Ca2Se3O8 [P-1, #2], lanthanum dopant on a calcium site, site multiplicity 2, Wyckoff letter i, coordinates 0.26, 0.54, 0.65
functional: HSE06
charge-state transition level (1+/1-) referenced to the VBM: 3.23 eV
charge-state transition level (1+/1-) under the CBM: 1.69 eV

Al2O3, Mo migration by the interstitial mechanism, θ-phase, charge +2, unpaired electrons: 2
functional: RPA+ on HSE06's orbitals
remark: this method missed its lab check
migration barrier along [0 1 0]: 0.92 eV